compound; case; theory; remark; result
α-Ga2O3:Sn (R-3c) with Sn_Ga on 3.12% of Ga sites, 1.3×10²¹ cm⁻³; neutral dopants in a periodic supercell, undoped r2SCAN lattice parameters, without SOC; HSE06 on r2SCAN geometries; this method missed its lab check; "calculated Eg(charged) − Eg(neutral) for the undoped host with as many extra electrons in jellium -0.138 eV; optical mass of the pristine host at the same free-electron density with compensating jellium 0.411 m_e; unscreened plasma energy Ep of the undoped host with an equal conduction-electron density on a uniform positive background 2.08 eV"
N diffusion along the coincidence interface of Rh(111) with TiN(001); surface cell ratio 16:11, misorientation 4.3°, ε1 = 2.4% and ε2 = -0.8% in TiN; r2SCAN; "this method missed its lab check; an idealized interface"; "activation energy for migration of interstitial N along [-101] 1.21 eV; activation energy for migration of interstitial N along [1-21] 1.21 eV"
OH-terminated α-cristobalite SiO2(101) bearing 4.9 single Si–OH groups per square nanometer; "C atom (in a molecule with no bond to the surface; bonded to H and 2 C; one of 5 alike) of intact adsorbed aniline, adsorbed at an areal density of 0.61/nm²"; PBEsol ΔSCF on r2SCAN+rVV10 geometries; not checked against measurements; C 1s XPS binding-energy shift w.r.t. C bonded to H and 2 C in gas-phase benzenamine, averaged over 5 such atoms 0.25 eV
hexafluorobutadiene adsorbed on hydroxylated monoclinic HfO2(001), with 7.6 bridging OH per nm²; non-dissociative adsorption, θ = 0.95 nm⁻²; HSE06-D3//r2SCAN+rVV10; "not checked against measurements; at best metastable, as a reacted form is lower in r2SCAN+rVV10"; binding energy to the surface (negative if bound) -0.67 eV
the reaction 3 Hf(N(CH3)2)3Cp(g) + 4 (CH3)2NNH2(g) → Hf3N4(s) + 3 CpH(g) + 3 HN(CH3)2(g) + CH3NCH2(g) + 9/2 C2H4(g) + 9 HCN(g) + 15 H2(g); -; r2SCAN+rVV10//rev-vdW-DF2; this method missed its lab check, putting depositions too far uphill; "E_elec(products) − E_elec(reactants) 18.86 eV; Gibbs free energy change at 200 °C for gaseous reactants and products each at 1 bar -4.58 eV; Gibbs free energy change at 300 °C for gaseous reactants and products each at 1 bar -8.53 eV; Gibbs free energy change at 400 °C for gaseous reactants and products each at 1 bar -12.50 eV"
amorphous phase of In-Ga-Zn-O with 3:1:1 cation stoichiometry; "O atom (bonded to 2 In and 1 Zn; 2.78 Å from the defect) at an O vacancy holding two H (charge 0; as two H on metals; the missing O was bonded to 1 In and 2 Ga; nearest metals Ga at 2.0 Å, Ga at 2.2 Å, In at 2.7 Å, In at 3.4 Å and In at 3.6 Å)"; LAK on r2SCAN geometries; "such values missed their lab check; a learned potential made the glass"; nuclear quadrupole coupling constant C_Q of ¹⁷O 5.24 MHz
substitutional Zr replacing one Si atom in the outermost plane of the Si-terminated MnP-type RhSi(011) surface; cell edges b₀ < a₀ < c₀; rev-vdW-DF2; -; "height of the zirconium atom over the uppermost atoms of the pristine surface 0.59 Å; displacement Δr of Zr from its nominal lattice site 0.60 Å; distance from the zirconium atom to its nearest rhodium neighbor 2.60 Å; distance from the zirconium atom to its nearest silicon neighbor 2.85 Å; Bader effective charge of Zr 1.35 e; maximum displacement of the host atoms 0.17 Å"
aqueous [Zn(C3H4N2)3(H2O)3]²⁺; "octahedral, singlet, ligand bound by 3 ring N, protonated at ring N ×3; ligand, in any protonation state: imidazole"; B3LYP-D4/C-PCM with no outer waters; -; "O–H bond length for the most positively charged H 0.971 Å; ZPE correction 766.8 kJ mol⁻¹; number of atoms directly bonded to the zinc atom 6"